Co3Cu5 (space group R-3m) | r²SCAN | G 70 GPa | Young's modulus 185 GPa
TiNbFe4Sn2 (space group P4/mmm) | PBEsol | G 80 GPa | Young's modulus 211 GPa
MgSc2GaZrN5 (space group P3m1) | r²SCAN | G 110 GPa | Young's modulus 276 GPa
Fe5Ga2Si (space group I4/mmm) | r²SCAN | G 73 GPa | Young's modulus 190 GPa
ZrTaCo2 (space group Cmcm) | PBEsol | G 46 GPa | Young's modulus 128 GPa
Ti4FeC5 (space group I4/m) | r²SCAN | G 175 GPa | Young's modulus 427 GPa
Ni2CoO3 (space group P63/mmc) | r2SCAN+U | G 90 GPa | Young's modulus 237 GPa
thiospinel MnSc2S4 | r²SCAN | G 30 GPa | Young's modulus 79 GPa